Calculated properties

Compound & Space group & Case & Theory & Remark & Result \\
\hline
adsorbate-free Mo(110) & - & band of the symmetric Mo-C stretch of CH bonded to two C and Mo (mixed with the symmetric Mo-C stretch of CH bonded to two C and two Mo; one mode per cell) at the reacting site after the step C5H5* → C5H4* + H* (earlier: Cp is adsorbed alone), 1.1 nm² cell & rev-vdW-DF2 & not checked against measurements; the product may have lower forms & IR intensity per cell with the field normal to the surface 1.1 km/mol \\
indium gallium oxide (amorphous, 1 In per 2 Ga) & - & Ga atom (bonded to 4 O; 2.81 Å from the defect) at an O vacancy (charge +2; the missing O was bonded to 2 In and 1 Ga; nearest metals In at 2.2 Å, In at 2.3 Å, Ga at 2.8 Å, Ga at 3.3 Å and Ga at 3.5 Å) & LAK on r2SCAN geometries & such values missed their lab check; a learned potential made the glass; includes a lasting rearrangement of the glass & ⁷¹Ga quadrupolar coupling constant C_Q 29.8 MHz \\
iridium oxide & P4$_2$/mnm & N bound to the O vacancy, N next to 3 Ir and 1 O & r2SCAN meta-GGA & - & smallest ħω of the three localized N modes in a rigid host lattice 66 meV; N LVM energy (middle of 3 modes, fixed host) 86 meV; energy of the highest of the three local vibrational modes of N in a frozen host lattice 103 meV \\
ScAl & Pm-3m & $\mathrm{Zr_{Al}}$ & r2SCAN meta-GGA & not checked against measurements & heat of solution of zirconium (references: bulk Zr and bulk Al) 0.67 eV \\
amorphous Ga-Zn oxide (Ga:Zn = 5:1) & - & Zn atom (bonded to 4 O; to 5 O without the defect; 3.71 Å from the defect) at an O vacancy holding one H (charge +1; as H on metal; the missing O was bonded to 3 Ga; nearest metals Ga at 1.6 Å, Ga at 2.0 Å, Ga at 3.0 Å, Ga at 3.1 Å and Zn at 3.3 Å) & r2SCAN meta-GGA & not checked against measurements; a learned potential made the glass; includes a lasting rearrangement of the glass; without the cell's charged background, about 0.2 eV higher per unit of positive charge; with the core hole its sign may differ & initial-state contribution to the Zn 1s binding energy shift from the average over Zn atoms in the defect-free film -0.02 eV; defect-induced initial-state shift in the Zn 1s binding energy of the same atom 0.10 eV \\
elementary step SiH$_4$* → SiH$_3$* + H* on CoSi$_2$(111) (Si termination) with 1,4-diisopropyl-1,4-diazabutadiene pre-adsorbed at 0.7 per nm² & - & 1.49 nm² cell, iPr-dad: 1,4-diisopropyl-1,4-diazabutadiene & RPBE//rev-vdW-DF2 & DFT didn't follow the whole path; the reactant is unbound in this method, so this means little & forward barrier E$_a$,fwd, referenced to the adsorbed reactant 0.46 eV \\
a shorted capacitor of polar (Pca21) Hf0.5Zr0.5O2 (001) between Ti-ended TiC(111) electrodes & - & 8 cation planes thick, ordered alloy, rock-salt TiC strained to fit the film, abrupt single-domain model, polarization counted from cubic fluorite & TASK on r2SCAN+rVV10 geometries & the same calculation in HSE06 missed its lab check; the film became distorted at an interface & n-type SBH (polarization into the interface) 0.40 eV \\
uncovered TiN(100) & - & band of the rock of CH3 bonded to Si (mixed with the antisymmetric Si-C stretch of CH3 bonded to Si; the 2nd highest in wavenumber of 3 such; one mode per cell) at the reacting site after the step SiMe3Cl → SiMe3* + Cl*, 1.2 nm² cell & r2SCAN+rVV10 & such values missed their lab check in r2SCAN+rVV10; the product may have lower forms & ν̃_harm 744 cm^-1 \\
AlHCl2(ads) → AlCl2(ads) + H(ads) on RuAl(110) with mixed Al/Ru termination & - & - & harmonic transition-state theory on rev-vdW-DF2 & this method missed its lab check on barriers & log10 k$_{fwd}$ (s⁻¹) at 200 °C 12.6; log10 k$_{fwd}$ (s⁻¹) at 300 °C 12.7; log10 k$_{fwd}$ (s⁻¹) at 400 °C 12.9; log10 γ at 300 °C, γ = reaction probability per gas-surface collision 0.0 \\
amorphous In-Ga-Zn oxide (In:Ga:Zn = 2:3:1) & - & O atom (bonded to 1 In and 2 Ga; to 1 In and 3 Ga without the defect; 3.17 Å from the defect) at an O vacancy holding one H (charge -1; as H on metal; the missing O was bonded to 1 In, 1 Ga and 1 Zn; nearest metals In at 1.8 Å, Zn at 2.1 Å, Ga at 2.3 Å, In at 3.2 Å and In at 3.3 Å) & r2SCAN meta-GGA & such values missed their lab check; a learned potential made the glass; it may ionize in a larger cell; metals trap two of the electrons, and in HSE06 such forms are almost never as stable as charge +1; includes a lasting rearrangement of the glass & electric quadrupole coupling constant C_Q of the O-17 nucleus 5.22 MHz; EFG tensor asymmetry 0.36 \\
clean (111) surface of Cu$_2$O & - & surface Cu atom (bonded to H and O; 1.0 Å below the adsorbate-free surface's top heavy atom; one of 2 alike) beside reacted SiH4 (split into SiH3 (on Cu and O) and H (on Cu)), coverage 0.81 per nm² & PBEsol ΔSCF on r2SCAN+rVV10 geometries & its lab check passed, but had no case like this; another termination may be more stable; the surface is metastable, as it has a lower form; includes a rearrangement of the slab; other products may be lower; less sure for a transition metal in a compound & copper 2p3/2 core-electron binding energy shift (ΔCEBE) from the same level in the substrate 0.40 eV \\
a single W adatom on Cu(111) with Sn in a quarter of its top layer & - & - & r2SCAN+rVV10 & this method missed its lab check on metal adatoms; functionals disagree on its spin; the added element's arrangement is assumed; one such structure, met by chance & free-atom-referenced adsorption energy once the atom has entered or restructured the surface -5.175 eV \\
Ru(0001), with a quarter layer of O in hcp hollows (2×2) & - & C atom (bonded to 2 H, N and C) of intact adsorbed HNEtMe, coverage 0.99 per nm² & PBEsol ΔSCF on r2SCAN+rVV10 geometries & not checked against measurements & core-level C 1s binding-energy shift (relative to C bonded to 2 H, N and C in gaseous HNEtMe, after adding the adsorbate-free surface's work function) -0.69 eV \\
2H-tungsten diselenide & - & $\mathrm{Ti_{W}}$, net spin 0 μB at charge 0 and 1 μB at charge -1 & r2SCAN meta-GGA & the spin is unsure; such values missed their lab check & relaxation energy in charge state 0, from the equilibrium geometry of charge state -1 0.01 eV; Huang–Rhys S of the final charge state 0 after a vertical transition at the geometry of charge state -1 0.35; ħΩ (charge 0, 0/-1 configuration coordinate) 17 meV; relaxation energy in charge state -1, from the equilibrium geometry of charge state 0 0.01 eV; Huang–Rhys S of the final charge state -1 after a vertical transition at the geometry of charge state 0 0.36; ħΩ (charge -1, 0/-1 configuration coordinate) 17 meV \\
a single Bi adatom on W(100) & - & - & transition-state theory on r2SCAN+rVV10 & this method missed its lab check on barriers; the slab's magnetism may be an artefact & per-path rate constant for hopping in the lowest-barrier direction at 25 °C 0.00016 s⁻¹; per-path rate constant for hopping in the lowest-barrier direction at 100 °C 0.29 s⁻¹; per-path rate constant for hopping in the lowest-barrier direction at 250 °C 1500 s⁻¹; per-path rate constant for hopping in the lowest-barrier direction at 400 °C 170000 s⁻¹ \\
single Ag adatom on uncoated NiAl(110) & - & - & transition-state theory on r2SCAN+rVV10 & this method missed its lab check on barriers & surface-diffusion hop rate per path, second-lowest-barrier direction, 25 °C 4.4e+06 s⁻¹; surface-diffusion hop rate per path, second-lowest-barrier direction, 100 °C 5.6e+07 s⁻¹; surface-diffusion hop rate per path, second-lowest-barrier direction, 250 °C 1e+09 s⁻¹; surface-diffusion hop rate per path, second-lowest-barrier direction, 400 °C 5.1e+09 s⁻¹ \\